With PBEsol, we obtain for C3GeSi4 [P-43m, No. 215] (under biaxial strain of +1% in the (001) plane) a N(E) within ~0.2 eV of EF of 0.135 states/eV per atom, a strain energy per atom of 2.156 meV per atom and a ⟨σ∥⟩ (tension positive) of 2.859 GPa.
With mBEEF, we obtain for HfNScSn [P63mc, No. 186] a N(E) within ~0.2 eV of EF of 0.378 states/eV per atom.
Calculations on Ag2Ti [P4/nmm, No. 129] with EAM (force field) yield an atomic volume of 17.5 Å3/atom.
With MACE-MPA-0 (machine-learned potential), we obtain for AsI5Rb2 [I4mm, No. 107] an atomic volume of 49.1 Å3/atom.
Calculations on AgBO4Zn2 [I-42m, No. 121] with TPSS (remark: doubtful: it includes the strain energy of another functional's geometry) yield an E_f of -1.46 eV/atom.
With HSE06, we obtain for CoCuTiW [Pmmm, No. 47] (+2% uniaxial deformation along [001]) a theoretical band gap of 0.00 eV.
Calculations on MoRuAl [I4mm] with PBEsol yield an orientationally averaged ρλ figure of merit of 11.79 10⁻¹⁶ Ω m², a (ρλ)_ab of 11.74 10⁻¹⁶ Ω m², a ρλ product along [001] of 11.91 10⁻¹⁶ Ω m², a polycrystalline Poisson's ratio ν (Hill average) of 0.272, a vL (polycrystal) of 6.710 km s⁻¹ and an aggregate shear-wave velocity VS of 3.756 km s⁻¹.
Calculations on AsB4P2Sb [Amm2, No. 38] with PBEsol (remark: doubtful) yield a direction-averaged optical dielectric constant of 10.31 and a long-wavelength refractive index n∞ averaged over polarisation directions of 3.211.